Calculated properties

Formula	Space group	System	Functional	Remark	Result
MgLiBi	F-43m	(110) surface, 11.4 Å film	BLYP	doubtful	electronic DOS in a window of about ±0.2 eV centered on the Fermi energy 0.116 states/eV per atom
tetragonal ScTaMnCo	#99	-	GGA-PBEsol	-	electronic DOS in a window of about ±0.2 eV centered on the Fermi energy 0.469 states/eV per atom; Fermi velocity averaged over the Fermi surface 2.692 10⁵ m/s; shear modulus (VRH average) 76.21 GPa; isotropic Young's modulus in the Voigt–Reuss–Hill (VRH) scheme 199.8 GPa; single-crystal elastic constant C11 327.1 GPa; single-crystal elastic constant C12 128.8 GPa
tetragonal RuCuAl2(110) surface	#123	6.4-Å-thick slab	DFT-LDA	-	electronic DOS in a window of about ±0.2 eV centered on the Fermi energy 0.435 states/eV per atom
monoclinic CoNiSi4(001) surface	#12	12.9-Å-thick slab	r²SCAN	-	electronic DOS in a window of about ±0.2 eV centered on the Fermi energy 0.342 states/eV per atom
L12 PdCu3(111) surface	-	6.3-Å-thick slab	GGA-PBEsol	doubtful	electronic DOS in a window of about ±0.2 eV centered on the Fermi energy 0.281 states/eV per atom
rock-salt titanium carbide(110) surface	-	4.6-Å-thick slab	GGA-PBE	-	electronic DOS in a window of about ±0.2 eV centered on the Fermi energy 0.502 states/eV per atom
orthorhombic NbMoSe4	#51	two-dimensional structure, layer count 1	PBE+D3(BJ)	-	electronic DOS in a window of about ±0.2 eV centered on the Fermi energy 0.677 states/eV per atom
orthorhombic Zr4CrN5(010) surface	#71	9.0-Å-thick slab	GGA-PBEsol	-	electronic DOS in a window of about ±0.2 eV centered on the Fermi energy 0.313 states/eV per atom; spin polarization near EF -33.67 %; highest spin moment of any atom 2.583 Bohr magnetons
Ta4NbC5	C2/m	-	vdW-DF-C09	-	electronic DOS in a window of about ±0.2 eV centered on the Fermi energy 0.325 states/eV per atom
delta′-NbN	P63/mmc	(10-10) surface, 10.1 Å film	r²SCAN	-	electronic DOS in a window of about ±0.2 eV centered on the Fermi energy 0.385 states/eV per atom
hexagonal LiAuSn(10-10) surface	#194	12.3-Å-thick slab	GGA-PBE	-	electronic DOS in a window of about ±0.2 eV centered on the Fermi energy 0.323 states/eV per atom
hexagonal YGaPb(10-10) surface	#189	6.6-Å-thick slab	DFT-LDA	doubtful	electronic DOS in a window of about ±0.2 eV centered on the Fermi energy 0.631 states/eV per atom
trigonal HfSTe	#156	two-dimensional structure, number of layers: 4	DFT-LDA	-	electronic DOS in a window of about ±0.2 eV centered on the Fermi energy 0.229 states/eV per atom
rhombohedral nickel(II) telluride	#166	-	r²SCAN	-	electronic DOS in a window of about ±0.2 eV centered on the Fermi energy 0.633 states/eV per atom; Fermi velocity averaged over the Fermi surface 5.420 10⁵ m/s
L12 Ni3Fe(111) surface	#221	8.1-Å-thick slab	GGA-PBEsol	-	electronic DOS in a window of about ±0.2 eV centered on the Fermi energy 0.832 states/eV per atom; highest spin moment of any atom 2.888 Bohr magnetons
Ta2TiC3	P-3m1	-	revPBE	-	electronic DOS in a window of about ±0.2 eV centered on the Fermi energy 0.307 states/eV per atom